Computed values

GGA-PBEsol run on tetragonal ordered CuGa0.5Al0.5Te2 (I-42m), manganese substituting for copper, 1-in-8 replacement (remark: doubtful: the moment doesn't fit the electron count, so bands are partly filled on this k-mesh) finished: cell spin magnetic moment = 4.75 μ_B, highest spin moment of any atom = 4.081 μ_B
HSE06 run on Bi2SSeI2, bromine substituting for iodine (site 2 of 2) in a sheet, 1-in-12 replacement (remark: doubtful) finished: electron affinity (EA) = 4.4 eV
HSE06 run on cubic CoAsTe(001) (P2_13), 14.8 Å thick layer finished: computed direct band gap = 1.087 eV
HSE06 run on tetragonal SrAgSBr (P4/nmm) finished: computed band gap = 1.9 eV
r²SCAN run on tetragonal GaO(001) (P4_12_12), 13.5 Å thick layer finished: ⟨d_NN⟩ = 1.838 Å, film thickness (nucleus to nucleus) = 12.96 Å, separation of the closest pair of atoms = 1.775 Å
PET-OMat-S (machine-learned potential) run on hexagonal Zr5Pb3Sn (P6_3/mcm), aluminum substituting for tin, 1-in-4 replacement finished: substitution energy E_sub = 0.0 eV
r²SCAN+SOC run on hexagonal SrAu2Ga(11-20) (P6_3/mmc), 11.3 Å thick layer finished: work function = 3.6 eV
GFN1-xTB (tight binding) run on rhombohedral SnGe4Si9 (R3m), neutral germanium vacancy defect (next to 1 Ge and 3 Si), simulation box of 42 atoms finished: DOS near E_F (about ±0.4 eV) = 0.258 states/eV per atom
PBEsol+DMFT run on tetragonal Mg4FeRh5 (P4/mmm) finished: computed band gap = 0.0 eV
r²SCAN run on AuCoF6, neutral Au vacancy in a sheet, 32-atom cell finished: work function = 8.0 eV
GGA-PBEsol run on Zr6CuAs2 (P-62m), (10-10) surface, 12.8 Å film finished: surface energy = 1.8 J m⁻²
HSE06 run on CaYIr4 (F-43m), neutral H interstitial, 24-atom cell finished: DOS near E_F (about ±0.4 eV) = 0.553 states/eV per atom
GGA-PBEsol run on tetragonal ZrPt8(110) (I4/mmm), 11.9 Å thick layer finished: surface energy = 2.1 J m⁻²
GGA-PBEsol run on orthorhombic Ir6NiGa5 (Immm) finished: magnetic moment = 0.1 μ_B/atom
r²SCAN+SOC run on hexagonal NbV2(10-10) (P6_3/mmc), 13.1 Å thick layer (remark: doubtful: it includes the strain energy of another functional's geometry) finished: surface energy = 2.7 J m⁻²
BEEF-vdW run on rhombohedral Ag2Pt3Cu3 (R-3m) finished: average volume per atom = 15 Å3/atom